Computed values

At the optB88-vdW//rev-vdW-DF2 level, the reaction MoO2F2* → MoO2F* + F* on Mo(110) precovered with 23.2 B per nm² (1.12 nm² cell) (remark: the same calculation in rev-vdW-DF2 missed its lab check on clean surfaces' barriers; the barrier may be far too high, as the path may not begin at the reactant's lowest pose; the barrier may be far too high, as the top wasn't joined to the reactant; no saddle, as the path falls straight to the products) shows a maximum energy along the proposed reaction path, relative to the adsorbed reactant of 0.35 eV and a barrier along the proposed path, relative to the gas-phase reactant of -1.55 eV.
At the ωB97M-V//ωB97X-D3(BJ) level, gaseous NbCl3(NEtMe) (name: trichloro(ethylmethylamido)niobium) (remark: not checked against measurements) shows an IE_ad of 7.05 eV.
At the ωB97M-V/SMD//B3LYP-D4 with no outer waters level, the monoanion [Sc(C6H5O7)(OH)(H2O)3]⁻ in water solution (distorted capped trigonal prismatic, singlet, ligand bound by 1 alcohol OH and 2 carboxyl O, protonated at coordinated alcohol O; ligand, in any protonation state: citrate) shows a smallest Wiberg index between scandium and a coordinated carboxyl oxygen of 0.37, a maximum bond order (Wiberg) between Sc and a coordinated carboxyl O of 0.42, a Wiberg bond index between Sc and the ligand's alcohol OH of 0.30, a scandium–hydroxo Wiberg bond order (WBO) of 0.77, a smallest Wiberg bond order among the Sc–OH2 bonds of 0.25 and a maximum Sc–OH₂ Wiberg bond index of 0.30.
According to PBEsol on r²SCAN+rVV10 geometries, a perovskite BaTiO3/BaSnO3 (110) superlattice (3 and 1 cation planes in turn, stress-free, space group Pmm2, pseudocubic axes a ≤ b) (remark: this method missed its lab check) has a high-frequency dielectric constant along a of 5.75, an ε∞ (E ∥ b) of 5.75 and a c-axis electronic dielectric constant of 5.26.
According to rev-vdW-DF2, one Mg atom filling a single Zr vacancy 4.6 Å beneath the Si-terminated (021) facet of ZrSi2 (in the c < a < b setting) has a vertical offset of Mg above the highest atoms of the clean substrate of -4.57 Å, a Mg off-centering distance of 0.07 Å, a r(Mg–nearest Si) of 2.72 Å, a Bader charge of the magnesium atom of 1.56 e and a maximum displacement of the host atoms of 0.09 Å.
At the r²SCAN on r²SCAN+rVV10 geometries level, a C atom (in a molecule with no bond to the surface; bonded to O and 2 C; one of 4 alike) of intact adsorbed Pd(acac)2 on α-cristobalite SiO2(101) with 4.9 single silanols per nm² (coverage 0.61 per nm²) shows a Bader atomic charge q(C) in the electronic ground state of 0.67 e, a q_Bader(C) with the core hole (hole charge included) of -0.37 e and a Bader electrons gained by the adsorbate upon core-hole creation (overestimates the charge transfer) of 0.08.
At the optB86b-vdW on r²SCAN geometries level, Os migration by the vacancy mechanism in TiSi2 (space group Cmcm) (on Ti's site, paired with a vacancy of Ti, axes a < c < b) (remark: not checked against measurements; an upper bound; activation energies built on it missed their lab check) shows a migration energy along [100] of 4.15 eV, an upper limit of the migration energy within the (010) plane of 4.72 eV, an upper bound on the 3D migration barrier of 6.28 eV and an E_saddle,max (solute hops) − E_min (solute–vacancy pair) of 3.67 eV.
According to DFT (r2SCAN), a Ga atom (neighbours O at 1.82, 1.83, 1.83 and 1.86 Å; nearest metal Ga at 3.00 Å; 4.67 Å from the defect) at an O vacancy holding one H (charge 0; as H on metal; the missing O was bonded to 3 Ga; nearest metals Ga at 1.9 Å, Ga at 2.0 Å, Ga at 2.4 Å, Zn at 2.9 Å and Zn at 3.4 Å) in non-crystalline Ga-Zn oxide of metal composition Ga:Zn = 1:1 (remark: a learned potential made the glass; it may ionize in a larger cell; this form is never the stable one in HSE06) has a Ns↑ − Ns↓ in the atom's PAW sphere of 0.006 electrons, a l = 1 projected spin population in the atom's PAW augmentation sphere of 0.003 electrons and a local d spin magnetization in the PAW sphere of 0.001 electrons.
At the PBEsol on rescaled r²SCAN geometries level, the bound Cl–vacancy pair, with the vacancy on the Ti site, in TiC (space group Fm-3m) (remark: not checked against measurements; the lowest interstitial has a host atom off its site, which may take a high barrier to reach; the lone vacancy reconstructs, with host C displaced off the lattice sites) shows a log10 of the vacancy-to-host-atom ratio at which half of the chlorine is trapped at 100 °C of -51.3, a log10 of the vacancy-to-host-atom ratio at which half of the chlorine is trapped at 400 °C of -28.1 and a log10 of the vacancy-to-host-atom ratio at which half of the chlorine is trapped at 800 °C of -17.3.
At the HSE06 on r²SCAN geometries level, an O atom (bonded to 1 In and 3 Zn; 2.54 Å from the defect) at an O vacancy holding one H (charge -1; as H on metal; the missing O was bonded to 4 Zn; nearest metals Zn at 1.6 Å, Zn at 1.6 Å, Zn at 1.8 Å, Zn at 2.1 Å and Zn at 3.3 Å) in non-crystalline In-Zn oxide of metal composition In:Zn = 1:2 (remark: such values missed their lab check; a learned potential made the glass; it may ionize in a larger cell; metals trap two of the electrons, and in HSE06 such forms are almost never as stable as charge +1) shows a ¹⁷O QCC (C_Q) of 2.17 MHz.
According to a mean-field microkinetic model on optB88-vdW//rev-vdW-DF2 (worse than guessing on published processes), thermal ALD of Pt on Pt(111) from Pt(CH3)3Cp, then O3, then H2 (doses: 10 Pa for 2 s then 100 Pa for 10 s then 100 Pa for 10 s, with 5 s purges) (remark: this model missed its lab check; the precursor already loosens a ligand as it lands; the model has no sink for the precursor's carbon, so any that stays limits growth; no sign that the precursor is stable) has an upper temperature limit of the ALD window (scanned from 50 to 400 °C) of 400 °C.
At the RPBE+D4 level, migration of Ru atoms through the bulk copper lattice (remark: the same calculation in r2SCAN missed its lab check) shows a total activation energy for diffusion of 2.90 eV.
At the ωB97X-D3(BJ) level, the vapor-phase ligand metathesis of Ta(CH3)2F3 with Al(CH3)3 giving Ta(CH3)3F2 and Al(CH3)2F shows a newly formed Al–F bond distance in product 2 of 1.67 Å, a Mayer bond order of the new Al-F bond in the second product of 1.06 and a Hirshfeld charge on Al in the second product of 0.65 e.
According to harmonic transition-state theory on rev-vdW-DF2, the reaction Ru(cod)(CO)3* → Ru(cyclo[CCH2CH2CHCHCH2CH2CH])(CO)3* + H* on Ru(0001) precovered with 7.5 O per nm² (1.59 nm² cell, cod: 1,5-cyclooctadiene) (remark: this method missed its lab check on clean surfaces' barriers; a ligand is bound by another atom than usual; may be too fast, as any rise to the separated fragments isn't counted) has a lg(k_fwd/s⁻¹) at 200 °C of 7.0, a lg(k_fwd/s⁻¹) at 300 °C of 8.0 and a lg(k_fwd/s⁻¹) at 400 °C of 8.7.
At the rev-vdW-DF2//r²SCAN+rVV10 level, acetylacetone (enol) adsorbed on GaN(0001), with three F for every four top Ga atoms (molecular adsorption, coverage 0.95 nm⁻²) (remark: not checked against measurements; the slab has an unscreened polarization field; a bond of the surface opens) shows a binding energy to the surface (negative if bound) of -2.39 eV.
According to rev-vdW-DF2, Al(N(CH3)2)Br2(ads) → AlBr2(ads) + N(CH3)2(ads) on D0₂₃ ZrAl3(110) (Al-terminated) has a transition-state Al–N bond length for the bond being broken of 3.06 Å, an abs(ν_imag) at the TS, rigid slab of 122 cm⁻¹, a q_Bader(ads) at the TS of -1.43 e and a ZPE difference between transition state and initial state of -0.05 eV.
At the hybrid DFT (HSE06) level, an N vacancy near the Si3N4/Al0.25Ga0.75N interface, polar faces of Al0.25Ga0.75N (5.0 Å into the amorphous Si3N4 from interface 1, the metal face, (0001), of Al0.25Ga0.75N against Si3N4, total charge +1, reaction: among the atoms of the N vacancy + H2, a step that breaks Si-N, Si-N and H-H and forms H-Si, N-Si, Si-H, Si-H and Si-N) (remark: one path at one site in one model; a more direct path may be much lower; the top is that of the reactants' approach, before the bond breaks; not checked against measurements) shows a forward barrier height of 0.51 eV and a back-reaction barrier, Eb,rev of 3.54 eV.
At the hybrid DFT (HSE06) level, Fe on Al's site in wurtzite AlN (space group P63mc) (charge 0, spin 5/2, about C3v symmetry, nucleus: N with 3 Al at 1.88 to 1.89 Å and 1 Fe at 1.95 Å, 1.95 Å from the atom with the most spin, mean of 3 alike) shows a ¹⁴N principal hyperfine coupling constant (smallest in magnitude) of 2.79 MHz, a ¹⁴N A-tensor eigenvalue of intermediate magnitude of 2.91 MHz, a ¹⁴N hyperfine A-tensor eigenvalue with the largest absolute value of 5.47 MHz and a core-polarization contribution to the ¹⁴N isotropic hyperfine coupling constant of -1.60 MHz.
At the ωB97X-D3(BJ) level, the transition state of the gas-phase ligand exchange Pt(CH3)2(cod) + Al(CH3)2Cl → Pt(CH3)(cod)Cl + Al(CH3)3 (singlet path; cod: 1,5-cyclooctadiene) shows a modulus of the imaginary frequency ω‡ of 84 cm⁻¹ and a sum of Hirshfeld charges on the atoms of the first reactant of 0.28 e.
According to HSEsol, a zinc–yttrium defect pair (Zn_{Al}–Y_{Al}) in alpha-Al2O3 (space group R-3c) (minimum-energy configuration at every charge state) (remark: not checked against measurements) has a defect relaxation volume in charge state +1 at EF = E_VBM of 18.3 Å³ and a relaxation volume in charge state +1 with the Fermi level at the conduction band minimum of 26.2 Å³.
According to harmonic transition-state theory on rev-vdW-DF2, the reaction SiH3Cl* → SiH3* + Cl* on Co/Si-terminated CoSi(100) precovered with 3.4 CO per nm² (1.17 nm² cell) (remark: this method missed its lab check on clean surfaces' barriers; it may split as it lands; the barrier may be too high, as the path starts above the reactants' lowest state) has a lg(k_fwd/s⁻¹) at 200 °C of 7.5, a lg(k_fwd/s⁻¹) at 300 °C of 8.4 and a lg(k_fwd/s⁻¹) at 400 °C of 9.1.
According to r²SCAN+rVV10, the polar Pca2₁ phase of ZrO2 with 6.25 cat.% Nd and compensating vacancies on 1.56% of O sites ((001) film, in-plane biaxial strain -2%, a single quasi-random Zr30Nd2O63 configuration) has an effective coordination number around Nd of 6.5, an average bond length lav of Nd of 2.340 Å, an effective coordination number around Zr of 6.7, an average bond length lav of Zr of 2.129 Å, an effective coordination number around O of 3.3 and an average bond length lav of O of 2.133 Å.
At the ωB97M-V/C-PCM//B3LYP-D4 level, Ge–Si bond oxidation in Ge(SiH3)(OH)F-SiH3 (SiGe model cluster) by aqueous HO2⁻ (with 3 extra water molecules treated explicitly, 1 mol L⁻¹ etchant, oxidation via a multistep mechanism) (remark: this method missed its lab check) shows a ΔGRC relative to isolated reactants (T = 25 °C) of -8.4 kJ/mol, a G(INT1) − G(separated reactants) at 25 °C with the bond intact of -27.9 kJ/mol, a relative Gibbs free energy of intermediate 2 at 25 °C (bond broken and not replaced, separated reactants = 0) of -47.4 kJ/mol, a Gibbs energy of the third transition state relative to the separated reactants (Ge-O forms, O-O breaks and H transfer, 25 °C) of -4.7 kJ/mol and a Gibbs free energy of the product complex relative to the separated reactants at 25 °C of -496.7 kJ/mol.
According to transition-state theory on r²SCAN+rVV10, the reaction AlCl3(g) → AlCl2* + Cl* (dissociative adsorption) at the two atoms of one dimer (bare Si and bare Si) on otherwise H-passivated 3C-SiC(001)-2×1 (1.52 nm² slab cell) (remark: this method missed its lab check on barriers; a higher saddle may lie on the way; the saddle covers only a later part of the step) has a log10 of the rate constant in s⁻¹ from the start of the path at 1100 °C of 12.2, a log10 of the rate constant in s⁻¹ from the start of the path at 1350 °C of 12.3 and a log10 of the rate constant in s⁻¹ from the start of the path at 1600 °C of 12.3.
At the rev-vdW-DF2 level, the reaction SiH4* + Cl* → SiH3* + HCl* on Si-terminated tetragonal MoSi2(112) precovered with 4.8 Cl per nm² (simulation cell of 1.24 nm² in the surface plane) (remark: this method missed its lab check on clean surfaces' barriers; the surface itself rearranges; the layer rearranges into a higher form than its reference, and a lower one may exist) shows an activation energy relative to the separately adsorbed reactants of 1.40 eV, a reverse activation energy relative to the separately adsorbed products of 0.81 eV and a ΔEa,app (covered − clean), with gas-phase reference states of 0.57 eV.
According to ωB97M-V/SMD//B3LYP-D4 with no outer waters and a literature proton hydration energy, the aqueous half-reaction [CuF(H2O)5]²⁺ + e⁻ ⇌ [CuF(H2O)5]⁺ (remark: this method missed its lab check; the method's mean absolute error on like measurements is 0.49 V) has a standard potential E° vs. SHE of 3.39 V.
At the DFT (r2SCAN) level, a Ga atom (bonded to 5 O at 1.90 to 1.99 Å) in non-crystalline In-Ga oxide of metal composition In:Ga = 1:2 (defect-free, melt-quenched sample 6) (remark: such values missed their lab check; a learned potential made the glass) shows a ⁷¹Ga QCC (C_Q) of 19.0 MHz and an EFG asymmetry parameter η of 0.09.
According to PBEsol on HSE06 geometries, a Si dangling bond (backed by three Si) with N in place of the Si (charge 0; 1.8 Å into the Si from the interface; nearest its centre are N at 0.0 Å, Si at 1.8 Å and Si at 1.8 Å) in a stack of nitrided SiO2 on (001) silicon (remark: atoms' shifts narrowly missed their lab check; one small model of the interface) has an initial-state ΔBE(Si 2p) due to the defect (single atom, 3rd highest ΔBE of 3 site types 1.8 Å from defect center) of 0.60 eV, a change in Si 2p binding energy on introducing the defect (initial-state model, single-atom value, 2nd highest among 3 kinds of site 1.8 Å from the defect centre) of 0.78 eV, a defect-induced initial-state Si 2p binding-energy shift for one atom 1.8 Å from the defect center (highest value among 3 site types at that distance) of 0.89 eV, an initial-state Si 2p BE with the defect minus that without it, for one atom 3.1 Å from the defect center of -0.13 eV, an initial-state Si 2p BE with the defect minus that without it, for one atom 3.2 Å from the defect center of -0.15 eV and an initial-state N 1s BE with the defect minus that without it, for one atom 3.2 Å from the defect center of 0.15 eV.
According to r²SCAN+rVV10 with HSE06 band edges, tin replacing arsenic in Al2SbAs (space group P-4m2) (ordered alloy) (remark: a charge may not be stable; this method missed its lab check) has an upper limit of the stable charge-state range of 1 e.
At the PBE0-D3(BJ)/SMD//B3LYP-D4 level, the aqueous cleavage of the Si-O bond of SiF2-O in the ring SiF2O(SiH2O)2 (a cluster model of strained SiO2) by H3PO4 (3 further explicit waters, etchant at 1 mol/L, associative path) (remark: this method missed its lab check) shows a G_rel of the 1st intermediate (adduct, T = 25 °C, referenced to separated reactants) of 28.7 kJ/mol.
According to r²SCAN with a full core hole, an O atom (neighbours Zn at 1.89 Å (which has 4 O), Zn at 1.91 Å (4 O), In at 2.03 Å (6 O)) in amorphous In-Ga-Zn oxide (In:Ga:Zn = 1:1:2) (defect-free, quenched sample 5, 1 eV broadening, energy scale calibrated to ZnO's measured peak) (remark: such values missed their lab check; a learned potential made the glass) has an O K-edge XAS peak position (5th of 5 peaks) of 543.4 eV.
According to binary-encounter-Bethe (BEB) theory on G0W0 levels//ωB97X-D3(BJ), gaseous SiF2Br (name: bromodifluorosilyl radical) (remark: not checked against measurements) has an electron ionization (EI) cross-section peak energy of 80 eV.